{"compound": "stannite-type CuMn2InSe4", "space_group": "I-42m", "method": "r²SCAN", "m*_DOS,e [mₑ]": 0.25, "effective electron mass m_n* in the direction of lowest mass [mₑ]": 0.24, "heaviest principal electron mass [mₑ]": 0.32, "vertical energy gap from the conduction band edge to the next band up [eV]": 1.15, "hole DOS mass [mₑ]": 6.51, "smallest principal effective mass of holes [mₑ]": 2.59}
{"compound": "In1 P1 S4", "space_group": "I-4", "method": "r2SCAN+rVV10", "m*_DOS,e [mₑ]": 0.826, "effective electron mass m_n* in the direction of lowest mass [mₑ]": 0.757, "heaviest principal electron mass [mₑ]": 0.791, "smallest vertical energy difference between the electron band and the next band near the CB edge [eV]": 0.52, "hole DOS mass [mₑ]": 1.553, "smallest principal effective mass of holes [mₑ]": 0.744}
{"compound": "Br1 In1 Se1", "space_group": "Pmmn", "method": "r2SCAN+rVV10", "m*_DOS,e [mₑ]": 0.98, "effective electron mass m_n* in the direction of lowest mass [mₑ]": 0.47, "heaviest principal electron mass [mₑ]": 0.79, "vertical energy gap from the conduction band edge to the next band up [eV]": 0.09, "hole DOS mass [mₑ]": 1.91, "smallest principal effective mass of holes [mₑ]": 0.28}
{"compound": "Ca2 H6 Sr1", "space_group": "P-3m1", "method": "r2SCAN+rVV10", "m*_DOS,e [mₑ]": 1.28, "effective electron mass m_n* in the direction of lowest mass [mₑ]": 0.53, "heaviest principal electron mass [mₑ]": 0.55, "vertical energy gap from the conduction band edge to the next band up [eV]": 1.84, "hole DOS mass [mₑ]": 0.32, "smallest principal effective mass of holes [mₑ]": 0.33}
{"compound": "Bi1 Li3 S3", "space_group": "Pmn2_1", "method": "r2SCAN+rVV10", "m*_DOS,e [mₑ]": 1.01, "effective electron mass m_n* in the direction of lowest mass [mₑ]": 0.18, "vertical energy gap from the conduction band edge to the next band up [eV]": 0.17, "hole DOS mass [mₑ]": 1.21, "smallest principal effective mass of holes [mₑ]": 0.30, "m_h* along the heaviest direction [mₑ]": 28.2}
{"compound": "Cu1 P3 Si2", "space_group": "Cc", "method": "r2SCAN+rVV10", "m*_DOS,e [mₑ]": 0.77, "effective electron mass m_n* in the direction of lowest mass [mₑ]": 0.18, "heaviest principal electron mass [mₑ]": 4.25, "vertical energy gap from the conduction band edge to the next band up [eV]": 0.71, "hole DOS mass [mₑ]": 1.31, "smallest principal effective mass of holes [mₑ]": 0.25}
{"compound": "Ag2 Ba1 Se2", "space_group": "P6_3/mmc", "method": "r2SCAN+rVV10", "m*_DOS,e [mₑ]": 0.16, "effective electron mass m_n* in the direction of lowest mass [mₑ]": 0.14, "heaviest principal electron mass [mₑ]": 0.19, "vertical energy gap from the conduction band edge to the next band up [eV]": 0.92, "hole DOS mass [mₑ]": 0.81, "smallest principal effective mass of holes [mₑ]": 0.14}
{"compound": "GaTeCl", "space_group": "Pnnm", "method": "r2SCAN+rVV10", "m*_DOS,e [mₑ]": 1.43, "effective electron mass m_n* in the direction of lowest mass [mₑ]": 0.20, "heaviest principal electron mass [mₑ]": 3.71, "vertical energy gap from the conduction band edge to the next band up [eV]": 0.15, "hole DOS mass [mₑ]": 0.72, "smallest principal effective mass of holes [mₑ]": 0.20}
{"compound": "Cs2 I6 Sn1", "space_group": "Fm-3m", "method": "r²SCAN", "m*_DOS,e [mₑ]": 0.271, "effective electron mass m_n* in the direction of lowest mass [mₑ]": 0.288, "heaviest principal electron mass [mₑ]": 0.288, "vertical energy gap from the conduction band edge to the next band up [eV]": 4.06, "hole DOS mass [mₑ]": 5.019, "smallest principal effective mass of holes [mₑ]": 1.305}
{"compound": "As2 Hg5 I4", "space_group": "Cc", "method": "r2SCAN+rVV10", "m*_DOS,e [mₑ]": 0.13, "effective electron mass m_n* in the direction of lowest mass [mₑ]": 0.12, "heaviest principal electron mass [mₑ]": 0.14, "vertical energy gap from the conduction band edge to the next band up [eV]": 1.50, "hole DOS mass [mₑ]": 5.71, "smallest principal effective mass of holes [mₑ]": 2.17}
{"compound": "Sn3Te2I2", "space_group": "R-3m", "method": "r2SCAN+rVV10", "m*_DOS,e [mₑ]": 0.31, "effective electron mass m_n* in the direction of lowest mass [mₑ]": 0.22, "heaviest principal electron mass [mₑ]": 1.03, "vertical energy gap from the conduction band edge to the next band up [eV]": 0.30, "hole DOS mass [mₑ]": 0.20, "smallest principal effective mass of holes [mₑ]": 0.13}
{"compound": "Cl2 Hg1", "space_group": "R-3m", "method": "r2SCAN+rVV10", "m*_DOS,e [mₑ]": 0.365, "effective electron mass m_n* in the direction of lowest mass [mₑ]": 0.374, "heaviest principal electron mass [mₑ]": 0.376, "vertical energy gap from the conduction band edge to the next band up [eV]": 3.80, "hole DOS mass [mₑ]": 10.86, "smallest principal effective mass of holes [mₑ]": 1.27}